Calculations on Ni at a substitutional site in Si (charge -1, spin 1/2, about Cs symmetry, nucleus: Si with 1 Ni at 2.24 Å and 3 Si at 2.30 to 2.38 Å, 2.24 Å from the atom with the most spin) with hybrid DFT (HSE06) (remark: not the lowest state that a search found; the ground state is unsure; the isotropic part lacks core polarization) yield a ²⁹Si isotropic hf coupling (A_xx + A_yy + A_zz)/3 of 14.3 MHz and an anisotropic ²⁹Si hyperfine constant b (A∥ = a + 2b) of 1.14 MHz.